When the Sc4Au3In (11-20) surface [R-3m, no. 166] (9.6 Å film) is calculated with r²SCAN+SOC, the work function is 3.8 eV.